{"formula": "amorphous In-Ga-Zn oxide (In:Ga:Zn = 2:1:2)", "case": "In atom (bonded to 5 O; 3.22 Å from the defect) at interstitial H (charge +1; as a hydroxyl; nearest metals In at 2.6 Å, In at 2.7 Å, Ga at 2.7 Å, In at 2.8 Å and In at 3.0 Å)", "xc": "HSE06 on r2SCAN geometries", "remark": "such values missed their lab check, which had only other elements; a learned potential made the glass", "C_Q(¹¹⁵In) [MHz]": -253}
{"formula": "MgO", "sg": "Fm-3m", "case": "Cd on Mg's site next to a vacancy of Mg, in the lowest form on its migration path", "xc": "HSE", "remark": "not checked against measurements", "Ω_rel for q = -2 with EF at the valence-band maximum [Å3]": 13.3, "Ω_rel for q = -2 with EF at the conduction-band minimum [Å3]": -7.3}
{"formula": "a single Zr adatom on Pt(100)", "xc": "transition-state theory on RPBE with r2SCAN+rVV10's prefactor", "remark": "the same calculation in r2SCAN+rVV10 missed its lab check on barriers; the prefactor is assumed, and may be tenfold off", "per-path rate constant for adatom exchange with a surface atom at 25 °C [s⁻¹]": 41000, "per-path rate constant for adatom exchange with a surface atom at 100 °C [s⁻¹]": 1.6e+06, "per-path rate constant for adatom exchange with a surface atom at 250 °C [s⁻¹]": 1e+08, "per-path rate constant for adatom exchange with a surface atom at 400 °C [s⁻¹]": 9.9e+08}
{"formula": "hydroxylated h-La2O3(0001) with 10.0 OH nm⁻²", "case": "C atom (in C6H18N3Zr; bonded to 3 H and N; one of 6 alike) of the adsorbed product of the step O-H* + Zr(NMe2)4 → O-Zr(NMe2)3* + HNMe2, coverage 0.83 per nm²", "xc": "r2SCAN ΔSCF on r2SCAN+rVV10 geometries", "remark": "not checked against measurements; one of several forms of this termination; the surface is metastable, as it has a lower form; the product may have lower forms", "initial-state part of the C 1s shift (relative to C bonded to 3 H and N in gaseous Zr(NMe2)4, a mean over 8 such atoms) [eV]": -0.95}